First-principles data

low-density amorphous InGaZnO₄ (5.24 g/cm³), O atom (bonded to 1 Ga and 2 Zn; 3.02 Å from the defect) at an O vacancy holding two H (charge 0; as two H on metals; the missing O was bonded to 2 Ga and 1 Zn; nearest metals Ga at 1.7 Å, Ga at 1.9 Å, Zn at 3.4 Å, In at 3.9 Å and Ga at 4.1 Å) by HSE06 on r²SCAN geometries (remark: such values missed their lab check; a learned potential made the glass) -> quadrupole coupling C_Q of ¹⁷O 4.83 MHz